First-principles data

## h-boron nitride, B-site C complexed with B-site C (CB–CB), at the measured lattice, charge +1, spin 1/2, about C2v symmetry, nucleus: N with 2 C at 1.39 Å and 1 B at 1.52 Å, 1.39 Å from the atom with the most spin
r2SCAN on HSE06 geometries results
¹⁴N quadrupole coupling constant e²qQ/h: 2.46 MHz
Voronoi spin population of the atom: -0.041 electrons

## aluminum nitride, N-site O complexed with Al-site Sc (ON–ScAl), charge 0, spin 1/2, about C1 symmetry, nucleus: N with 4 Al at 1.87 to 1.90 Å, 3.57 Å from the atom with the most spin
r2SCAN on HSE06 geometries results
remark: the sign means little, as η is near 1
¹⁴N quadrupole coupling constant e²qQ/h: -0.17 MHz